With DFT-PBEsol, we obtain for Cl substituting for Al at the Σ5 (310)[001] symmetric tilt grain boundary in L12 Al3Sc (solute coverage 0.95 atoms/nm²) (remark: not checked against measurements) a minimum E_seg with respect to an equivalent bulk Al3Sc site (negative if bound) of -1.90 eV.